a PtSi (101) [Pnma]/LaSeF (0001) [P6<sub>3</sub>/mmc] Schottky contact was studied in r2SCAN+rVV10 with HSE06 band edges (remark: this method failed a lab check: a barrier's change between two metals on one substrate), where its n-type Schottky barrier height equals 0.246 eV and its p-type Schottky barrier height equals 2.20 eV.
I4/m Ta4N5(001) on Fm-3m Xe(100) was studied in r2SCAN+rVV10, where its shortest nearest-neighbour distance across the interface equals 3.39 Å and its interface dipole potential equals 0.578 eV.
Fm-3m Rh(100) on P4/nmm SrTiN2(001) was studied in r2SCAN+rVV10, where its shortest nearest-neighbour distance across the interface equals 2.13 Å and its interface dipole potential equals 3.59 eV.
Te<sub>2</sub>O<sub>5</sub> (10-1) [P2<sub>1</sub>]/Al<sub>2</sub>O<sub>3</sub> (0001) [R-3c] was studied in r2SCAN+rVV10 with HSE06 band edges, where its valence band offset (Te<sub>2</sub>O<sub>5</sub> relative to Al<sub>2</sub>O<sub>3</sub>) equals -0.235 eV and its conduction band offset (Te<sub>2</sub>O<sub>5</sub> relative to Al<sub>2</sub>O<sub>3</sub>) equals -5.10 eV.
Within r2SCAN+rVV10, Fm-3m YP(100) on F-43m BeTe(100) is found to have a shortest nearest-neighbour distance across the interface of 2.15 Å and an interface dipole potential of -1.72 eV.
MnSe (100) [Fm-3m]/GaAs (110) [F-43m], fit 2 was studied in r2SCAN+rVV10 with HSE06 band edges, where its valence band offset (MnSe relative to GaAs) equals -0.454 eV and its conduction band offset (MnSe relative to GaAs) equals 0.437 eV.
Within DFT (r2SCAN), CoAl on top of AlP (001) is found to have an interfacial energy of 1.46 J/m2.
Within HSE06 with spin-orbit coupling where it matters, at 300 K, ditellurium pentoxide in P2<sub>1</sub>, No. 4 is found to have a density of states effective mass of holes calculated with the HSE06 hybrid functional of 4.76 m0.
CaMg<sub>2</sub>As<sub>2</sub> (0001) [P-3m1] on top of ZrO<sub>2</sub> (100) [Pca2<sub>1</sub>] was studied in r2SCAN+rVV10, where its work of separation equals 1.27 J/m2, its shortest nearest-neighbour distance across the interface equals 1.96 Å and its interface dipole potential equals -0.561 eV.
monolayer WSe<sub>2</sub> contacted by Bi (0001) was studied in r2SCAN+rVV10 with HSE06 band edges (remark: this method failed a lab check: a barrier's change between two contacts, against spectra), where its n-type Schottky barrier height equals 0.439 eV and its p-type Schottky barrier height equals 1.31 eV.
Hf (0001) [P6<sub>3</sub>/mmc] on top of Ta<sub>2</sub>B (101) [I4/mcm] was studied in r2SCAN+rVV10, where its work of separation equals 4.59 J/m2, its shortest nearest-neighbour distance across the interface equals 2.42 Å and its contact potential across the interface equals 0.831 eV.
Ru<sub>2</sub>Si on top of CdS (0001) was studied in r2SCAN with HSE06 band edges (remark: this method failed a lab check: a barrier's change between two contacts on one III–V crystal; this method failed a lab check: a barrier's change between two nitrides or other such compounds on Si or Ge), where its n-type Schottky barrier height equals 0.812 eV and its p-type Schottky barrier height equals 1.35 eV.